We ran r²SCAN on rhombohedral OsFeMg₂O₆ [R3, no. 146] and found that its theoretical limit of the maximum energy product (self-consistent r2SCAN) is 10 kJ/m³ and its r²SCAN-calculated μ_0M_s is 0.22 T.